First-principles data

compound; symmetry; functional; site moments (Eu) [μB]; site moments (Mn) [μB]
EuMn2O8; P-3m1, trigonal; r²SCAN+rVV10; 6.21; 0.30